First-principles data

Os4YLa (space group F-43m), Y-site Lu, 1 in 4
functional: AM05
remark: doubtful: it includes the strain energy of another functional's geometry
substitutional energy: 0.0 eV